Crystal	Case	Theory	Remark	Result
oxygen vacancy near the a-HfO2/a-Al2O3 interface	1.9 Å into the amorphous HfO2 from interface 1, at a site bonded to 3 Hf	HSE06 hybrid DFT	one site in one model; a metastable level; the glass itself may hold the carrier; the defect moves or rebonds away from this site; a lower structure may be missing; this method missed its lab check; includes rebonding	vertical defect level above the valence band edge of amorphous HfO2, charge state +1 to +2 2.08 eV; ΔQ between the relaxed geometries of charge states +2 and +1 19.1 amu^½ Å
hydrogen interstitial near the heterointerface of an amorphous HfO2 film on amorphous SiO2	1.8 Å into the amorphous HfO2 from interface 1, bonded to 1 O at charge +1, bonded to 2 Hf at charge -1	HSE06 hybrid DFT	one site in one model; a metastable level; the H stays a proton, with its electrons on the stack's own atoms; not converged with the cell's size; its depth differs with its charge; this method missed its lab check; includes rebonding	vertical defect level above the valence band edge of amorphous HfO2, charge state 0 to +1 3.07 eV; E_rel (q: 0 → +1, after the vertical transition) 1.82 eV; ΔQ between the relaxed geometries of charge states +1 and 0 19.6 amu^½ Å